Computed values

[r²SCAN+rVV10] tetragonal Ni4 P2 Ta1 (space group P42/mnm), (0 0 1) slab, thickness t = 3.5 Å (remark: doubtful: it includes the strain energy of another functional's geometry): surface energy = 2.31 J/m²
[r²SCAN+rVV10] tetragonal Co1 Ge2 Ir1 La1 (space group I-4m2), (1 0 0) slab, thickness t = 6.1 Å: surface energy = 1.83 J/m²
[r²SCAN+D3(BJ)] orthorhombic F5 Rb2 Ti1 (space group Immm), (0 1 0) slab, thickness t = 12.6 Å (remark: doubtful: it includes the strain energy of another functional's geometry): surface energy = 0.57 J/m²
[MACE-MPA-0 (machine-learned potential)] Pd3Ag (space group P63/mmc), (0001) surface, 4.6 Å film: surface energy = 1.11 J/m²
[r²SCAN+SOC] monoclinic Cd4 Te5 Zn1 (space group Cm), (0 1 0) slab, thickness t = 9.0 Å (remark: doubtful: it includes the strain energy of another functional's geometry): surface energy = 0.26 J/m²
[LDA] tetragonal In2 Ir1 O6 (space group P42/mnm), (0 0 1) slab, thickness t = 9.8 Å (remark: doubtful: it includes the strain energy of another functional's geometry): surface energy = 1.93 J/m²
[MS-PBEl] monoclinic Cl2 Hf1 Te2 (space group C2/m), (1 1 0) slab, thickness t = 10.7 Å (remark: doubtful: it includes the strain energy of another functional's geometry): surface energy = -0.05 J/m²
[r2SCAN] WRuO4 (space group Cmmm), (010) surface, 10.3 Å film: surface energy = 1.13 J/m²
[r2SCAN] Lu2MoO6 (space group I-42m), (101) surface, 15.4 Å film: surface energy = 0.94 J/m²
[MACE-MPA-0 (machine-learned potential)] Mn2GaGe (space group I4mm), (100) surface, 6.8 Å film: surface energy = 1.58 J/m²
[r2SCAN] L12-ordered Au3Cu, (3 1 1) slab, thickness t = 7.2 Å: surface energy = 1.15 J/m²
[r2SCAN] tetragonal Bi1 Ca1 Cu1 (space group P4/nmm), (0 0 1) slab, thickness t = 13.8 Å: surface energy = 0.38 J/m²
[HSE06] orthorhombic Cd1 Mg1 S2 (space group Pmmn), (0 1 0) slab, thickness t = 15.9 Å: surface energy = 0.37 J/m²
[r2SCAN] tetragonal As4 Ge1 Sn1 Zn2 (space group I-4), (1 0 0) slab, thickness t = 8.6 Å: surface energy = 0.91 J/m²
[PET-OMAD-S (machine-learned potential)] CuGePSe (space group R3m), (11-20) surface, 13.4 Å film: surface energy = 0.56 J/m²
[PBEsol+D3(BJ)] tetragonal Li1 Na2 P1 Se4 (space group I-4), (1 0 0) slab, thickness t = 7.1 Å (remark: doubtful: it includes the strain energy of another functional's geometry): surface energy = 0.41 J/m²